Computed values

r2SCAN+rVV10 on rescaled PBEsol geometries gives the solute Sb on the (111) surface of Cu (space group Fm-3m) (unreconstructed, with the B step (close-packed, with a triangular microfacet), on the vicinal (332) surface with terraces 11.7 Å wide, one Sb per 7.6 Å of step) (remark: this method missed its lab check; sensitive to the k-mesh) an energetic preference for the best step site over the best terrace site (positive for accumulation at steps) of 0.46 eV, a change in step line energy upon Sb segregation from the terrace to the step edge of -61 meV/Å, a base-10 logarithm of the occupation of the most favourable step site relative to the most favourable terrace site (dilute Boltzmann approximation, 25 °C) of 7.8, a base-10 logarithm of the occupation of the most favourable step site relative to the most favourable terrace site (dilute Boltzmann approximation, 200 °C) of 4.9 and a base-10 logarithm of the occupation of the most favourable step site relative to the most favourable terrace site (dilute Boltzmann approximation, 400 °C) of 3.5.